Computed values

According to DFT (r2SCAN), Sr7CaPd2O12 (space group R32) has a √⟨u²⟩ per Cartesian component for Sr at 298 K of 0.077 Å, a √⟨u²⟩ per Cartesian component for Ca at 298 K of 0.075 Å, a √⟨u²⟩ per Cartesian component for Pd at 298 K of 0.057 Å and a √⟨u²⟩ per Cartesian component for O at 298 K of 0.083 Å.